Ba2CdCu [No. 160], cell parameters taken from Ba2AgCu
functional: DFT-HSE06
density of states within about 0.2 eV of the Fermi level: 0.781 states/eV per atom
mean Fermi velocity: 4.130 10⁵ m/s